When the Zr-H pair (Zr_Sc–H_i) in bixbyite scandium(III) oxide (q = 0, point group C1) is calculated with PBEsol at r²SCAN's lattice, the H–Zr bond length at the defect (80-site supercell, single k-point) is 2.042 Å.